DFT results

r²SCAN gives a Ga atom (bonded to 5 O; 3.81 Å from the defect) at an O vacancy holding one H (charge -1; as H on metal; the missing O was bonded to 2 In and 2 Zn; nearest metals Ga at 1.6 Å, In at 1.6 Å, Zn at 2.1 Å, Ga at 3.2 Å and Zn at 3.4 Å) in amorphous In-Ga-Zn-O (In:Ga:Zn = 3:1:1) (remark: such values missed their lab check; a learned potential made the glass; it may ionize in a larger cell; metals trap two of the electrons, and in HSE06 such forms are almost never as stable as charge +1) a nuclear quadrupole coupling constant C_Q of ⁷¹Ga of 13.0 MHz and an EFG asymmetry parameter η of 0.49. HSE06 on r2SCAN geometries gives a Ga atom (bonded to 4 O; 3.69 Å from the defect) at an O vacancy holding one H (charge +1; as H on metal; the missing O was bonded to 1 In, 1 Ga and 2 Zn; nearest metals Ga at 1.9 Å, Zn at 2.0 Å, In at 2.5 Å, Zn at 2.6 Å and Zn at 3.3 Å) in amorphous In-Ga-Zn oxide (In:Ga:Zn = 1:1:4) (remark: such values missed their lab check; a learned potential made the glass) a nuclear quadrupole coupling constant C_Q of ⁷¹Ga of 12.1 MHz. LAK on r2SCAN geometries gives a Ga atom (bonded to 4 O; 3.14 Å from the defect) at an O vacancy holding one H (charge -1; as H on metal; the missing O was bonded to 1 In, 2 Ga and 1 Zn; nearest metals Zn at 1.8 Å, In at 2.2 Å, Ga at 2.4 Å, Ga at 3.1 Å and Zn at 3.4 Å) in amorphous In-Ga-Zn-O (In:Ga:Zn = 1:2:1) (remark: such values missed their lab check; a learned potential made the glass; it may ionize in a larger cell; metals trap two of the electrons, and in HSE06 such forms are almost never as stable as charge +1; the sign means little, as η is near 1) a nuclear quadrupole coupling constant C_Q of ⁷¹Ga of 14.8 MHz. HSE06 on r2SCAN geometries predicts that a Ga atom (bonded to 4 O; 3.18 Å from the defect) at an O vacancy (charge +2; the missing O was bonded to 1 In, 1 Ga and 1 Zn; nearest metals Zn at 2.2 Å, Ga at 2.5 Å, In at 2.7 Å, Ga at 3.2 Å and In at 3.4 Å) in amorphous InGaZnO4 (cooled at 3 K/ps) (remark: such values missed their lab check; a learned potential made the glass) has a nuclear quadrupole coupling constant C_Q of ⁷¹Ga of 19.2 MHz.